{"formula": "ZrN (zirconium nitride)", "sg": "P-3m1", "case": "oxygen substituting for nitrogen, 1 in every 18 substituted", "xc": "DFT-PBEsol", "electronic DOS in a window of about ±0.4 eV centered on the Fermi energy [states/eV per atom]": 0.395}
{"formula": "Si5CGe4", "sg": "Imm2", "xc": "DFT (r2SCAN)", "remark": "doubtful: it includes the strain energy of another functional's geometry", "formation enthalpy [eV per atom]": 0.14}